1. PtNiGe2 (Pmc21): GGA-PBE (remark: doubtful: it includes the strain energy of another functional's geometry) E_form -0.38 eV/atom
2. ordered Sn0.5Ge0.5Se (Pmc21): SevenNet-0 (machine-learned potential) (remark: doubtful: it includes the strain energy of another functional's geometry) E_form -0.35 eV/atom